indium arsenide, Y at the In position, neutral, defect concentration 1 × 10²⁰ cm⁻³ | PBEsol (partly with r²SCAN force constants) + T-matrix and Boltzmann transport (remark: the same calculation in r2SCAN missed its lab check; the host's gap nearly or wholly closes in this functional) | mean phonon-defect scattering rate τ⁻¹ at 0.5 THz from the mass perturbation V_M alone 0.0040 ns⁻¹ | mean phonon-defect scattering rate τ⁻¹ at 1 THz from the mass perturbation V_M alone 0.12 ns⁻¹ | mean phonon-defect scattering rate τ⁻¹ at 1.5 THz from the mass perturbation V_M alone 2.9 ns⁻¹ | mean phonon-defect scattering rate τ⁻¹ at 2 THz from the mass perturbation V_M alone 3.8 ns⁻¹
sapphire (alumina), P at the O position, uncharged, spin moment 1 μ_B per defect, 1e20 defects per cm³ | r²SCAN + T-matrix and Boltzmann transport (remark: this method missed its lab check; leaves out scattering by the defect's spin or reorientation) | mean phonon-defect scattering rate τ⁻¹ at 2 THz from the mass perturbation V_M alone 0.022 ns⁻¹ | mean phonon-defect scattering rate τ⁻¹ at 3 THz from the mass perturbation V_M alone 0.12 ns⁻¹ | mean phonon-defect scattering rate τ⁻¹ at 4 THz from the mass perturbation V_M alone 0.41 ns⁻¹ | mean phonon-defect scattering rate τ⁻¹ at 6 THz from the mass perturbation V_M alone 3.1 ns⁻¹ | mean phonon-defect scattering rate τ⁻¹ at 8 THz from the mass perturbation V_M alone 11 ns⁻¹ | mean phonon-defect scattering rate τ⁻¹ at 12 THz from the mass perturbation V_M alone 26 ns⁻¹
aluminum nitride, Sn at the Al position, 1×10²⁰ cm⁻³ of defects in the -1 charge state, neglecting phonon-carrier scattering | r²SCAN + T-matrix and Boltzmann transport (remark: this method missed its lab check on dopants that give free carriers) | mean phonon-defect scattering rate τ⁻¹ at 2 THz from the mass perturbation V_M alone 1.8 ns⁻¹ | mean phonon-defect scattering rate τ⁻¹ at 3 THz from the mass perturbation V_M alone 17 ns⁻¹ | mean phonon-defect scattering rate τ⁻¹ at 4 THz from the mass perturbation V_M alone 150 ns⁻¹ | mean phonon-defect scattering rate τ⁻¹ at 6 THz from the mass perturbation V_M alone 150 ns⁻¹ | mean phonon-defect scattering rate τ⁻¹ at 8 THz from the mass perturbation V_M alone 58 ns⁻¹ | mean phonon-defect scattering rate τ⁻¹ at 12 THz from the mass perturbation V_M alone 69 ns⁻¹
gallium phosphide, Zr at the Ga position, 1×10²⁰ cm⁻³ of defects in the +1 charge state, neglecting phonon-carrier scattering | HSE06 (partly with r²SCAN force constants) + T-matrix and Boltzmann transport (remark: the same calculation in r2SCAN missed its lab check on dopants that give free carriers; from a small supercell, whose images affect the defect strongly) | mean phonon-defect scattering rate τ⁻¹ at 0.5 THz from the mass perturbation V_M alone 0.00085 ns⁻¹ | mean phonon-defect scattering rate τ⁻¹ at 1 THz from the mass perturbation V_M alone 0.016 ns⁻¹ | mean phonon-defect scattering rate τ⁻¹ at 1.5 THz from the mass perturbation V_M alone 0.11 ns⁻¹ | mean phonon-defect scattering rate τ⁻¹ at 2 THz from the mass perturbation V_M alone 0.61 ns⁻¹ | mean phonon-defect scattering rate τ⁻¹ at 3 THz from the mass perturbation V_M alone 9.5 ns⁻¹
silicon, I on a lattice site, 1×10²⁰ cm⁻³ of defects in the +1 charge state, neglecting phonon-carrier scattering | PBEsol (partly with r²SCAN force constants) + T-matrix and Boltzmann transport (remark: the same calculation in r2SCAN missed its lab check on dopants that give free carriers; rough, as its electronic state depends on the k-points) | mean phonon-defect scattering rate τ⁻¹ at 1 THz from the mass perturbation V_M alone 0.50 ns⁻¹ | mean phonon-defect scattering rate τ⁻¹ at 1.5 THz from the mass perturbation V_M alone 3.9 ns⁻¹ | mean phonon-defect scattering rate τ⁻¹ at 2 THz from the mass perturbation V_M alone 29 ns⁻¹ | mean phonon-defect scattering rate τ⁻¹ at 3 THz from the mass perturbation V_M alone 140 ns⁻¹ | mean phonon-defect scattering rate τ⁻¹ at 4 THz from the mass perturbation V_M alone 53 ns⁻¹ | mean phonon-defect scattering rate τ⁻¹ at 6 THz from the mass perturbation V_M alone 51 ns⁻¹
indium phosphide, W at the In position, defect conc. 1E20/cm3, q = +1, 2 unpaired e⁻, excl. free-carrier scattering | r²SCAN + T-matrix and Boltzmann transport (remark: this method missed its lab check on dopants that give free carriers; leaves out scattering by the defect's spin or reorientation) | mean phonon-defect scattering rate τ⁻¹ at 0.5 THz from the mass perturbation V_M alone 0.020 ns⁻¹ | mean phonon-defect scattering rate τ⁻¹ at 1 THz from the mass perturbation V_M alone 0.60 ns⁻¹ | mean phonon-defect scattering rate τ⁻¹ at 1.5 THz from the mass perturbation V_M alone 15 ns⁻¹ | mean phonon-defect scattering rate τ⁻¹ at 2 THz from the mass perturbation V_M alone 21 ns⁻¹ | mean phonon-defect scattering rate τ⁻¹ at 3 THz from the mass perturbation V_M alone 11 ns⁻¹
zinc-blende GaAs (F-43m), Hf on Ga's site, charge +1, no free-carrier scattering, 1e20 defects/cm³ | PBEsol (partly with r²SCAN force constants) + T-matrix and Boltzmann transport (remark: the same calculation in r2SCAN missed its lab check on dopants that give free carriers; from a small supercell, whose images affect the defect strongly) | mean phonon-defect scattering rate τ⁻¹ at 0.5 THz from the mass perturbation V_M alone 0.037 ns⁻¹ | mean phonon-defect scattering rate τ⁻¹ at 1 THz from the mass perturbation V_M alone 1.1 ns⁻¹ | mean phonon-defect scattering rate τ⁻¹ at 1.5 THz from the mass perturbation V_M alone 32 ns⁻¹ | mean phonon-defect scattering rate τ⁻¹ at 2 THz from the mass perturbation V_M alone 39 ns⁻¹ | mean phonon-defect scattering rate τ⁻¹ at 3 THz from the mass perturbation V_M alone 20 ns⁻¹ | mean phonon-defect scattering rate τ⁻¹ at 4 THz from the mass perturbation V_M alone 11 ns⁻¹
argutite (germanium dioxide), As at the Ge position, 1×10²⁰ cm⁻³ of defects in the +1 charge state, neglecting phonon-carrier scattering | r²SCAN + T-matrix and Boltzmann transport (remark: this method missed its lab check on dopants that give free carriers; the change in the bonds probably reaches beyond the atoms calculated) | mean phonon-defect scattering rate τ⁻¹ at 1.5 THz from the mass perturbation V_M alone 0.00016 ns⁻¹ | mean phonon-defect scattering rate τ⁻¹ at 2 THz from the mass perturbation V_M alone 0.00053 ns⁻¹ | mean phonon-defect scattering rate τ⁻¹ at 3 THz from the mass perturbation V_M alone 0.0033 ns⁻¹ | mean phonon-defect scattering rate τ⁻¹ at 4 THz from the mass perturbation V_M alone 0.018 ns⁻¹ | mean phonon-defect scattering rate τ⁻¹ at 6 THz from the mass perturbation V_M alone 0.17 ns⁻¹ | mean phonon-defect scattering rate τ⁻¹ at 8 THz from the mass perturbation V_M alone 0.12 ns⁻¹
magnesium oxide, N at the O position, 1×10²⁰ cm⁻³ of defects in the -1 charge state, neglecting phonon-carrier scattering | HSE06 (partly with r²SCAN force constants) + T-matrix and Boltzmann transport (remark: the same calculation in r2SCAN missed its lab check on dopants that give free carriers) | mean phonon-defect scattering rate τ⁻¹ at 2 THz from the mass perturbation V_M alone 0.00056 ns⁻¹ | mean phonon-defect scattering rate τ⁻¹ at 3 THz from the mass perturbation V_M alone 0.0027 ns⁻¹ | mean phonon-defect scattering rate τ⁻¹ at 4 THz from the mass perturbation V_M alone 0.0079 ns⁻¹ | mean phonon-defect scattering rate τ⁻¹ at 6 THz from the mass perturbation V_M alone 0.033 ns⁻¹ | mean phonon-defect scattering rate τ⁻¹ at 8 THz from the mass perturbation V_M alone 0.050 ns⁻¹ | mean phonon-defect scattering rate τ⁻¹ at 12 THz from the mass perturbation V_M alone 3.4 ns⁻¹
zinc-blende GeSi, Ru at the Ge position, ordered host, 1×10²⁰ defects per cm³ in charge state 0 | r²SCAN + T-matrix and Boltzmann transport (remark: this method missed its lab check; the real, disordered material conducts heat much less well) | mean phonon-defect scattering rate τ⁻¹ at 0.5 THz from the mass perturbation V_M alone 0.0015 ns⁻¹ | mean phonon-defect scattering rate τ⁻¹ at 1 THz from the mass perturbation V_M alone 0.027 ns⁻¹ | mean phonon-defect scattering rate τ⁻¹ at 1.5 THz from the mass perturbation V_M alone 0.18 ns⁻¹ | mean phonon-defect scattering rate τ⁻¹ at 2 THz from the mass perturbation V_M alone 0.94 ns⁻¹ | mean phonon-defect scattering rate τ⁻¹ at 3 THz from the mass perturbation V_M alone 14 ns⁻¹ | mean phonon-defect scattering rate τ⁻¹ at 4 THz from the mass perturbation V_M alone 9.4 ns⁻¹
zinc-blende boron arsenide, Cu at the B position, 1×10²⁰ cm⁻³ of defects in the -2 charge state, neglecting phonon-carrier scattering | r²SCAN + T-matrix and Boltzmann transport (remark: this method missed its lab check on dopants that give free carriers) | mean phonon-defect scattering rate τ⁻¹ at 1.5 THz from the mass perturbation V_M alone 0.12 ns⁻¹ | mean phonon-defect scattering rate τ⁻¹ at 2 THz from the mass perturbation V_M alone 0.45 ns⁻¹ | mean phonon-defect scattering rate τ⁻¹ at 3 THz from the mass perturbation V_M alone 3.7 ns⁻¹ | mean phonon-defect scattering rate τ⁻¹ at 4 THz from the mass perturbation V_M alone 27 ns⁻¹ | mean phonon-defect scattering rate τ⁻¹ at 6 THz from the mass perturbation V_M alone 20 ns⁻¹ | mean phonon-defect scattering rate τ⁻¹ at 8 THz from the mass perturbation V_M alone 11 ns⁻¹
diamond-cubic Ge (Fd-3m), O on Ge's site, charge -1, 1 unpaired electron, O relaxed off the site, like an interstitial beside a vacancy, no free-carrier scattering, 1e20 defects/cm³ | r²SCAN + T-matrix and Boltzmann transport (remark: this method missed its lab check on dopants that give free carriers; leaves out scattering by the defect's spin or reorientation; rough, as an atom is too loosely held to be harmonic) | mean phonon-defect scattering rate τ⁻¹ at 0.5 THz from the mass perturbation V_M alone 0.0064 ns⁻¹ | mean phonon-defect scattering rate τ⁻¹ at 1 THz from the mass perturbation V_M alone 0.11 ns⁻¹ | mean phonon-defect scattering rate τ⁻¹ at 1.5 THz from the mass perturbation V_M alone 0.61 ns⁻¹ | mean phonon-defect scattering rate τ⁻¹ at 2 THz from the mass perturbation V_M alone 3.6 ns⁻¹ | mean phonon-defect scattering rate τ⁻¹ at 3 THz from the mass perturbation V_M alone 23 ns⁻¹ | mean phonon-defect scattering rate τ⁻¹ at 4 THz from the mass perturbation V_M alone 32 ns⁻¹
aluminum antimonide, B at the Al position, neutral, defect concentration 1 × 10²⁰ cm⁻³ | r²SCAN + T-matrix and Boltzmann transport (remark: this method missed its lab check) | mean phonon-defect scattering rate τ⁻¹ at 0.5 THz from the mass perturbation V_M alone 0.0012 ns⁻¹ | mean phonon-defect scattering rate τ⁻¹ at 1 THz from the mass perturbation V_M alone 0.023 ns⁻¹ | mean phonon-defect scattering rate τ⁻¹ at 1.5 THz from the mass perturbation V_M alone 0.21 ns⁻¹ | mean phonon-defect scattering rate τ⁻¹ at 2 THz from the mass perturbation V_M alone 1.1 ns⁻¹ | mean phonon-defect scattering rate τ⁻¹ at 3 THz from the mass perturbation V_M alone 1.9 ns⁻¹
4H-silicon carbide (P6₃mc), B at the Si position, 4H, hex. Si site, net charge -1, 1E+20 defects/cc, excl. free-carrier scattering | r²SCAN + T-matrix and Boltzmann transport (remark: this method missed its lab check on dopants that give free carriers) | mean phonon-defect scattering rate τ⁻¹ at 2 THz from the mass perturbation V_M alone 0.026 ns⁻¹ | mean phonon-defect scattering rate τ⁻¹ at 3 THz from the mass perturbation V_M alone 0.13 ns⁻¹ | mean phonon-defect scattering rate τ⁻¹ at 4 THz from the mass perturbation V_M alone 0.41 ns⁻¹ | mean phonon-defect scattering rate τ⁻¹ at 6 THz from the mass perturbation V_M alone 2.2 ns⁻¹ | mean phonon-defect scattering rate τ⁻¹ at 8 THz from the mass perturbation V_M alone 8.0 ns⁻¹ | mean phonon-defect scattering rate τ⁻¹ at 12 THz from the mass perturbation V_M alone 59 ns⁻¹
indium gallium zinc oxide (R3m), La at the In position, ordered host, 1×10²⁰ defects per cm³ in charge state 0 | HSE06 (partly with r²SCAN force constants) + T-matrix and Boltzmann transport (remark: the same calculation in r2SCAN missed its lab check; the real, disordered material conducts heat much less well) | mean phonon-defect scattering rate τ⁻¹ at 0.5 THz from the mass perturbation V_M alone 0.00064 ns⁻¹ | mean phonon-defect scattering rate τ⁻¹ at 1 THz from the mass perturbation V_M alone 0.011 ns⁻¹ | mean phonon-defect scattering rate τ⁻¹ at 1.5 THz from the mass perturbation V_M alone 0.066 ns⁻¹ | mean phonon-defect scattering rate τ⁻¹ at 2 THz from the mass perturbation V_M alone 0.26 ns⁻¹ | mean phonon-defect scattering rate τ⁻¹ at 3 THz from the mass perturbation V_M alone 8.2 ns⁻¹ | mean phonon-defect scattering rate τ⁻¹ at 4 THz from the mass perturbation V_M alone 5.3 ns⁻¹
cubic indium oxide, Ga at the In position, In site with S₆ symmetry, neutral charge state, defect concentration 1 × 10²⁰ cm⁻³ | HSE06 (partly with r²SCAN force constants) + T-matrix and Boltzmann transport (remark: the same calculation in r2SCAN missed its lab check) | mean phonon-defect scattering rate τ⁻¹ at 0.5 THz from the mass perturbation V_M alone 0.0022 ns⁻¹ | mean phonon-defect scattering rate τ⁻¹ at 1 THz from the mass perturbation V_M alone 0.035 ns⁻¹ | mean phonon-defect scattering rate τ⁻¹ at 1.5 THz from the mass perturbation V_M alone 0.18 ns⁻¹ | mean phonon-defect scattering rate τ⁻¹ at 2 THz from the mass perturbation V_M alone 0.62 ns⁻¹ | mean phonon-defect scattering rate τ⁻¹ at 3 THz from the mass perturbation V_M alone 6.8 ns⁻¹ | mean phonon-defect scattering rate τ⁻¹ at 4 THz from the mass perturbation V_M alone 17 ns⁻¹
zinc oxide, S at the O position, neutral, defect concentration 1 × 10²⁰ cm⁻³ | PBEsol (partly with r²SCAN force constants) + T-matrix and Boltzmann transport (remark: the same calculation in r2SCAN missed its lab check) | mean phonon-defect scattering rate τ⁻¹ at 1.5 THz from the mass perturbation V_M alone 0.055 ns⁻¹ | mean phonon-defect scattering rate τ⁻¹ at 2 THz from the mass perturbation V_M alone 0.19 ns⁻¹ | mean phonon-defect scattering rate τ⁻¹ at 3 THz from the mass perturbation V_M alone 1.3 ns⁻¹ | mean phonon-defect scattering rate τ⁻¹ at 4 THz from the mass perturbation V_M alone 0.88 ns⁻¹
c-boron phosphide, Cr at the B position, charge state 0, 3 unpaired spins, defect concentration 1e20 cm⁻³ | PBEsol (partly with r²SCAN force constants) + T-matrix and Boltzmann transport (remark: the same calculation in r2SCAN missed its lab check; leaves out scattering by the defect's spin or reorientation; rough, as its electronic state depends on the k-points; sensitive to a small gap between the defect's levels) | mean phonon-defect scattering rate τ⁻¹ at 1.5 THz from the mass perturbation V_M alone 0.072 ns⁻¹ | mean phonon-defect scattering rate τ⁻¹ at 2 THz from the mass perturbation V_M alone 0.25 ns⁻¹ | mean phonon-defect scattering rate τ⁻¹ at 3 THz from the mass perturbation V_M alone 1.7 ns⁻¹ | mean phonon-defect scattering rate τ⁻¹ at 4 THz from the mass perturbation V_M alone 8.3 ns⁻¹ | mean phonon-defect scattering rate τ⁻¹ at 6 THz from the mass perturbation V_M alone 130 ns⁻¹ | mean phonon-defect scattering rate τ⁻¹ at 8 THz from the mass perturbation V_M alone 69 ns⁻¹
beta-silicon nitride, Ge at the Si position, neutral, defect concentration 1 × 10²⁰ cm⁻³ | r²SCAN + T-matrix and Boltzmann transport (remark: this method missed its lab check; this method makes the pure crystal's conductivity far too high) | mean phonon-defect scattering rate τ⁻¹ at 2 THz from the mass perturbation V_M alone 0.37 ns⁻¹ | mean phonon-defect scattering rate τ⁻¹ at 3 THz from the mass perturbation V_M alone 3.0 ns⁻¹ | mean phonon-defect scattering rate τ⁻¹ at 4 THz from the mass perturbation V_M alone 9.1 ns⁻¹ | mean phonon-defect scattering rate τ⁻¹ at 6 THz from the mass perturbation V_M alone 86 ns⁻¹ | mean phonon-defect scattering rate τ⁻¹ at 8 THz from the mass perturbation V_M alone 76 ns⁻¹ | mean phonon-defect scattering rate τ⁻¹ at 12 THz from the mass perturbation V_M alone 50 ns⁻¹
aluminum arsenide, Fe at the Al position, charge state 0, 5 unpaired spins, defect concentration 1e20 cm⁻³ | r²SCAN + T-matrix and Boltzmann transport (remark: this method missed its lab check; leaves out scattering by the defect's spin or reorientation) | mean phonon-defect scattering rate τ⁻¹ at 0.5 THz from the mass perturbation V_M alone 0.0024 ns⁻¹ | mean phonon-defect scattering rate τ⁻¹ at 1 THz from the mass perturbation V_M alone 0.044 ns⁻¹ | mean phonon-defect scattering rate τ⁻¹ at 1.5 THz from the mass perturbation V_M alone 0.31 ns⁻¹ | mean phonon-defect scattering rate τ⁻¹ at 2 THz from the mass perturbation V_M alone 1.7 ns⁻¹ | mean phonon-defect scattering rate τ⁻¹ at 3 THz from the mass perturbation V_M alone 13 ns⁻¹ | mean phonon-defect scattering rate τ⁻¹ at 4 THz from the mass perturbation V_M alone 7.6 ns⁻¹
wurtzite GaN (P63mc), Mo on Ga's site, charge +1, 2 unpaired electrons, no free-carrier scattering, 1e20 defects/cm³ | PBEsol (partly with r²SCAN force constants) + T-matrix and Boltzmann transport (remark: the same calculation in r2SCAN missed its lab check on dopants that give free carriers; leaves out scattering by the defect's spin or reorientation; from a small supercell, whose images affect the defect strongly) | mean phonon-defect scattering rate τ⁻¹ at 1 THz from the mass perturbation V_M alone 0.0072 ns⁻¹ | mean phonon-defect scattering rate τ⁻¹ at 1.5 THz from the mass perturbation V_M alone 0.039 ns⁻¹ | mean phonon-defect scattering rate τ⁻¹ at 2 THz from the mass perturbation V_M alone 0.14 ns⁻¹ | mean phonon-defect scattering rate τ⁻¹ at 3 THz from the mass perturbation V_M alone 1.2 ns⁻¹ | mean phonon-defect scattering rate τ⁻¹ at 4 THz from the mass perturbation V_M alone 9.8 ns⁻¹ | mean phonon-defect scattering rate τ⁻¹ at 6 THz from the mass perturbation V_M alone 9.9 ns⁻¹
zinc-blende aluminum phosphide (F4̄3m), O at the P position, q = +1, O relaxed off-site, no electron–phonon scattering, defect density 1e20 cm⁻³ | HSE06 (partly with r²SCAN force constants) + T-matrix and Boltzmann transport (remark: the same calculation in r2SCAN missed its lab check on dopants that give free carriers) | mean phonon-defect scattering rate τ⁻¹ at 1 THz from the mass perturbation V_M alone 0.010 ns⁻¹ | mean phonon-defect scattering rate τ⁻¹ at 1.5 THz from the mass perturbation V_M alone 0.054 ns⁻¹ | mean phonon-defect scattering rate τ⁻¹ at 2 THz from the mass perturbation V_M alone 0.18 ns⁻¹ | mean phonon-defect scattering rate τ⁻¹ at 3 THz from the mass perturbation V_M alone 1.2 ns⁻¹ | mean phonon-defect scattering rate τ⁻¹ at 4 THz from the mass perturbation V_M alone 5.9 ns⁻¹ | mean phonon-defect scattering rate τ⁻¹ at 6 THz from the mass perturbation V_M alone 15 ns⁻¹
bromellite (beryllium oxide), Sb at the Be position, 1×10²⁰ cm⁻³ of defects in the +1 charge state, neglecting phonon-carrier scattering | PBEsol (partly with r²SCAN force constants) + T-matrix and Boltzmann transport (remark: the same calculation in r2SCAN missed its lab check on dopants that give free carriers) | mean phonon-defect scattering rate τ⁻¹ at 3 THz from the mass perturbation V_M alone 30 ns⁻¹ | mean phonon-defect scattering rate τ⁻¹ at 4 THz from the mass perturbation V_M alone 470 ns⁻¹ | mean phonon-defect scattering rate τ⁻¹ at 6 THz from the mass perturbation V_M alone 120 ns⁻¹ | mean phonon-defect scattering rate τ⁻¹ at 8 THz from the mass perturbation V_M alone 55 ns⁻¹ | mean phonon-defect scattering rate τ⁻¹ at 12 THz from the mass perturbation V_M alone 55 ns⁻¹ | mean phonon-defect scattering rate τ⁻¹ at 16 THz from the mass perturbation V_M alone 69 ns⁻¹
indium nitride, Sb at the In position, 1×10²⁰ cm⁻³ of defects in the +2 charge state, neglecting phonon-carrier scattering | r²SCAN + T-matrix and Boltzmann transport (remark: this method missed its lab check on dopants that give free carriers) | mean phonon-defect scattering rate τ⁻¹ at 0.5 THz from the mass perturbation V_M alone 7.5e-05 ns⁻¹ | mean phonon-defect scattering rate τ⁻¹ at 1 THz from the mass perturbation V_M alone 0.0013 ns⁻¹ | mean phonon-defect scattering rate τ⁻¹ at 1.5 THz from the mass perturbation V_M alone 0.0073 ns⁻¹ | mean phonon-defect scattering rate τ⁻¹ at 2 THz from the mass perturbation V_M alone 0.030 ns⁻¹ | mean phonon-defect scattering rate τ⁻¹ at 3 THz from the mass perturbation V_M alone 0.32 ns⁻¹ | mean phonon-defect scattering rate τ⁻¹ at 4 THz from the mass perturbation V_M alone 0.36 ns⁻¹